Simulation summary

Calculations on Cl₁₂Cs₄MnSb (P4/mmm, No. 123) with r2SCAN+U+rVV10 yield a magnitude of the Mn quadrupole coupling constant of 54.6 MHz, a highest NQR transition frequency for Mn of 16.4 MHz, an EFG tensor eigenvalue Vzz for Sb of -3.31 ×10²¹ V/m², a quadrupole asymmetry parameter for antimony of 0.00, a magnitude of the Sb quadrupole coupling constant of 43.4 MHz and a highest NQR transition frequency for Sb of 13.0 MHz.
With r2SCAN+rVV10, we obtain for Hg2ReO5(OH) (Cm) a magnitude of the H quadrupole coupling constant of 0.163 MHz and a highest NQR transition frequency for H of 0.128 MHz.
Calculations on MnO₈P₂Ti (P2₁/m, No. 11) with r2SCAN+U yield a magnitude of the Ti quadrupole coupling constant of 33.9 MHz and a highest NQR transition frequency for Ti of 6.88 MHz.
With r2SCAN, we obtain for Mg₂RuZn₆ (C2/m, No. 12) a magnitude of the Ru quadrupole coupling constant of 33.8 MHz and a highest NQR transition frequency for Ru of 9.96 MHz.
With r2SCAN, we obtain for EuMgSi (Pnma, No. 62) a magnitude of the Mg quadrupole coupling constant of 2.93 MHz, a highest NQR transition frequency for Mg of 0.858 MHz, an EFG tensor eigenvalue Vzz for Si of 2.44 ×10²¹ V/m² and a quadrupole asymmetry parameter for silicon of 0.45.
Calculations on InSc₂Zn (P4/mmm, No. 123) with r2SCAN yield a magnitude of the Zn quadrupole coupling constant of 7.87 MHz, a highest NQR transition frequency for Zn of 2.36 MHz, an EFG tensor eigenvalue Vzz for In of -5.00 ×10²¹ V/m², a quadrupole asymmetry parameter for indium of 0.00, a magnitude of the In quadrupole coupling constant of 93.3 MHz and a highest NQR transition frequency for In of 15.5 MHz.
Calculations on MgSnTi₂ (P4/mmm, No. 123) with r2SCAN yield a magnitude of the Ti quadrupole coupling constant of 23.7 MHz, a highest NQR transition frequency for Ti of 4.98 MHz, an EFG tensor eigenvalue Vzz for Sn of -5.64 ×10²¹ V/m² and a quadrupole asymmetry parameter for tin of 0.64.
Calculations on Cl₆TlVY (P3̄1c, No. 163) with r2SCAN+U+rVV10 yield a magnitude of the V quadrupole coupling constant of 0.160 MHz, a highest NQR transition frequency for V of 0.034 MHz, an EFG tensor eigenvalue Vzz for Cl of -5.39 ×10²¹ V/m², a quadrupole asymmetry parameter for chlorine of 0.54, a magnitude of the Cl quadrupole coupling constant of 10.7 MHz and a highest NQR transition frequency for Cl of 5.58 MHz.
With r2SCAN+rVV10, we obtain for CdI₈Na₃Rb₃ (R3̄m, No. 166) a magnitude of the Na quadrupole coupling constant of 0.428 MHz, a highest NQR transition frequency for Na of 0.218 MHz, an EFG tensor eigenvalue Vzz for Cd of 0.76 ×10²¹ V/m² and a quadrupole asymmetry parameter for cadmium of 0.00.
Calculations on CrVS4 (P-6m2) with r2SCAN+rVV10 yield a magnitude of the V quadrupole coupling constant of 7.38 MHz and a highest NQR transition frequency for V of 1.58 MHz.
With r2SCAN, we obtain for Ba2NiPdIn4 (Amm2) a magnitude of the Pd quadrupole coupling constant of 119 MHz and a highest NQR transition frequency for Pd of 35.8 MHz.
Calculations on GeMgO₄Zn (Imma, No. 74) with r2SCAN yield a magnitude of the Zn quadrupole coupling constant of 9.54 MHz, a highest NQR transition frequency for Zn of 2.85 MHz, an EFG tensor eigenvalue Vzz for Ge of -0.44 ×10²¹ V/m², a quadrupole asymmetry parameter for germanium of 0.88, a magnitude of the Ge quadrupole coupling constant of 2.11 MHz and a highest NQR transition frequency for Ge of 0.328 MHz.
With r2SCAN, we obtain for CaMg6Al (Amm2) a magnitude of the Al quadrupole coupling constant of 6.91 MHz and a highest NQR transition frequency for Al of 1.98 MHz.
With r2SCAN+rVV10, we obtain for C₇H₇CuINO (P2₁2₁2₁, No. 19) a magnitude of the Cu quadrupole coupling constant of 28.6 MHz, a highest NQR transition frequency for Cu of 14.8 MHz, an EFG tensor eigenvalue Vzz for O of -18.5 ×10²¹ V/m², a quadrupole asymmetry parameter for oxygen of 0.32, a magnitude of the O quadrupole coupling constant of 11.4 MHz and a highest NQR transition frequency for O of 3.36 MHz.
With r2SCAN, we obtain for AlAu₃CaSn (C2/c, No. 15) a magnitude of the Al quadrupole coupling constant of 2.09 MHz, a highest NQR transition frequency for Al of 0.561 MHz, an EFG tensor eigenvalue Vzz for Sn of 21.9 ×10²¹ V/m² and a quadrupole asymmetry parameter for tin of 0.22.
With r2SCAN+rVV10, we obtain for Mg(ClO₄)₂·4H₂O (C2/m, No. 12) a magnitude of the Cl quadrupole coupling constant of 2.95 MHz and a highest NQR transition frequency for Cl of 1.52 MHz.
With r2SCAN, we obtain for Ni₂ScZn₃ (P6/mmm, No. 191) a magnitude of the Ni quadrupole coupling constant of 8.96 MHz, a highest NQR transition frequency for Ni of 4.48 MHz, an EFG tensor eigenvalue Vzz for Zn of 6.69 ×10²¹ V/m², a quadrupole asymmetry parameter for zinc of 0.53, a magnitude of the Zn quadrupole coupling constant of 19.7 MHz and a highest NQR transition frequency for Zn of 5.64 MHz.
Calculations on Th2Ge (I4/mcm) with r2SCAN yield a magnitude of the Ge quadrupole coupling constant of 64.0 MHz and a highest NQR transition frequency for Ge of 10.7 MHz.
Calculations on CrSbSe (P2₁3, No. 198) with r2SCAN yield a magnitude of the Sb quadrupole coupling constant of 723 MHz, a highest NQR transition frequency for Sb of 217 MHz, an EFG tensor eigenvalue Vzz for Se of 17.0 ×10²¹ V/m² and a quadrupole asymmetry parameter for selenium of 0.00.
With r2SCAN+rVV10, we obtain for Cs₃I₄NO₃Zn (Pnma, No. 62) a magnitude of the N quadrupole coupling constant of 0.079 MHz and a highest NQR transition frequency for N of 0.062 MHz.
With r2SCAN, we obtain for O₆RhSr₂Zn (I4/m, No. 87) a magnitude of the Zn quadrupole coupling constant of 4.06 MHz, a highest NQR transition frequency for Zn of 1.22 MHz, an EFG tensor eigenvalue Vzz for Rh of 1.49 ×10²¹ V/m² and a quadrupole asymmetry parameter for rhodium of 0.00.
Calculations on MnCo4 (I4/m) with r2SCAN yield a magnitude of the Co quadrupole coupling constant of 24.8 MHz and a highest NQR transition frequency for Co of 5.05 MHz.
With r2SCAN, we obtain for AlAuSc (P6̄2c, No. 190) a magnitude of the Al quadrupole coupling constant of 3.93 MHz and a highest NQR transition frequency for Al of 1.05 MHz.
With r2SCAN, we obtain for ScZn₂Zr (Cmcm, No. 63) a magnitude of the Zr quadrupole coupling constant of 9.26 MHz, a highest NQR transition frequency for Zr of 2.78 MHz, an EFG tensor eigenvalue Vzz for Zn of -1.17 ×10²¹ V/m², a quadrupole asymmetry parameter for zinc of 0.64, a magnitude of the Zn quadrupole coupling constant of 3.44 MHz and a highest NQR transition frequency for Zn of 0.966 MHz.